PBEsol+SOC run on hexagonal Hf4BiAsP2 (No. 187) finished: superconducting Tc (mu* = 0.10) = 0.00 K, superconducting Tc (mu* = 0.16) = 0.00 K
r2SCAN+U run on monoclinic BaMnB2O5 (No. 14), at 600 K finished: median mean free path of heat-carrying phonons = 13 nm, median vg of heat-carrying phonons = 2.6 km s⁻¹, median phonon scattering time for heat-carrying modes = 4.3 ps